Simulation summary

r²SCAN+rVV10 with HSE06 band edges gives NaCl(100) (Fm3̄m)/FeS₂(100) (Pa3̄) a valence band offset (film relative to the substrate) of -1.81 eV and a conduction band offset (film relative to the substrate) of 2.63 eV.
r²SCAN+rVV10 with HSE06 band edges gives Al₂O₃(011̄2) (R3̄c)/TcP₃(100) (Pnma) a valence band offset (film relative to the substrate) of -4.04 eV and a conduction band offset (film relative to the substrate) of 3.20 eV.